| crystal | symmetry | system | theory | result | measured |
|---|---|---|---|---|---|
| monoclinic Hg2OS | #8 | fixed Cd2OS cell | DFT-PBEsol | mean density of states in a window of roughly ±0.2 eV centred on E_F 0.065 states/eV per atom | - |
| tetragonal YAuZnAl2 | #107 | - | DFT-PBEsol | mean density of states in a window of roughly ±0.2 eV centred on E_F 0.398 states/eV per atom; Hill shear modulus 45.27 GPa; VRH Young's modulus 118.0 GPa; single-crystal elastic constant C11 153.8 GPa; single-crystal elastic constant C12 52.49 GPa; single-crystal elastic constant C13 86.60 GPa | - |
| hexagonal TiNiSb | #186 | - | DFT (r2SCAN) | mean density of states in a window of roughly ±0.2 eV centred on E_F 0.621 states/eV per atom; intraband plasma frequency ω_p (isotropic average) 2.503 eV; unscreened plasma energy in the basal plane 1.447 eV; free-carrier plasma energy in the c direction 3.823 eV; bulk resistivity × MFP, directional mean 23.09 10⁻¹⁶ Ω m²; resistivity–mean free path product in the basal plane 62.88 10⁻¹⁶ Ω m² | - |
| rhombohedral Co | #166 | - | MS0 | mean density of states in a window of roughly ±0.2 eV centred on E_F 0.721 states/eV per atom; average Fermi velocity 3.645 10⁵ m/s; near-E_F spin polarization -58.03 %; largest local magnetic moment (spin contribution) 1.823 μB | Co (P63/mmc): ordered moment 1.72 μB (for Co, 0 K, neutron diffraction) |
| WPt2 | Immm | - | AM05 | mean density of states in a window of roughly ±0.2 eV centred on E_F 0.545 states/eV per atom; average Fermi velocity 5.727 10⁵ m/s | - |
| rhombohedral Cd3SnTe4 | #166 | - | DFT (r2SCAN) | mean density of states in a window of roughly ±0.2 eV centred on E_F 0.151 states/eV per atom | - |
| cubic WMoIrAl | #216 | - | hybrid DFT (HSE06) | mean density of states in a window of roughly ±0.2 eV centred on E_F 0.127 states/eV per atom; Hill shear modulus 139.0 GPa; VRH Young's modulus 358.0 GPa; single-crystal elastic constant C11 467.0 GPa; single-crystal elastic constant C12 188.7 GPa; single-crystal elastic constant C44 138.8 GPa | - |
| cubic Ta3CrRu4 | #229 | - | AM05 | mean density of states in a window of roughly ±0.2 eV centred on E_F 0.733 states/eV per atom; near-E_F spin polarization 43.03 %; largest local magnetic moment (spin contribution) 2.877 μB | - |
| orthorhombic Y3Zr | #25 | - | hybrid DFT (HSE06) | mean density of states in a window of roughly ±0.2 eV centred on E_F 1.293 states/eV per atom; average Fermi velocity 2.819 10⁵ m/s | - |
| hexagonal Sc2PBi | #194 | - | DFT (r2SCAN) | mean density of states in a window of roughly ±0.2 eV centred on E_F 0.428 states/eV per atom | - |
| monoclinic Ge3C | #12 | - | DFT-PBEsol | mean density of states in a window of roughly ±0.2 eV centred on E_F 0.071 states/eV per atom; Hill shear modulus 71.91 GPa; VRH Young's modulus 174.3 GPa; ν (Hill average) 0.212; Vickers hardness (empirical model) 10.86 GPa; longitudinal wave speed c_L in a polycrystal 5.891 km s⁻¹ | - |
| rhombohedral V2CGe | #166 | - | hybrid DFT (HSE06) | mean density of states in a window of roughly ±0.2 eV centred on E_F 0.686 states/eV per atom; average Fermi velocity 4.406 10⁵ m/s | - |